First-principles data

Task: estimate the ωB97X-D3(BJ) result for the abstraction SiH3N(CH3)2(g) + NH2(g) → SiH3N(CH2)(CH3)(g) + NH3(g).
Answer: Δ_rS(298 K, 1 bar) 9.6 J/(mol K) and zero-point energy correction to the reaction enthalpy 3.4 kJ mol⁻¹

Task: estimate the ωB97X-D3(BJ) result for the gas-phase ligand exchange WH2Cl3 + AlH3 → WH3Cl2 + AlH2Cl (remark: a structure keeps a stray imaginary mode).
Answer: Δ_rS(298 K, 1 bar) 4.2 J/(mol K) and zero-point energy correction to the reaction enthalpy 5.4 kJ mol⁻¹

Q: What does ωB97X-D3(BJ) give for the vapor-phase conversion of RhHCl2 and AlH3 into RhH2Cl and AlH2Cl by exchange of ligands?
A: The Δ_rS(298 K, 1 bar) is -0.5 J/(mol K) and the zero-point energy correction to the reaction enthalpy is 8.2 kJ mol⁻¹.

Task: estimate the ωB97X-D3(BJ) result for the gas-phase ligand exchange Ir(acac)(CO)2 + AlCl3 → IrCl(CO)2 + Al(acac)Cl2 (acac: acetylacetonate).
Answer: Δ_rS(298 K, 1 bar) 19.3 J/(mol K)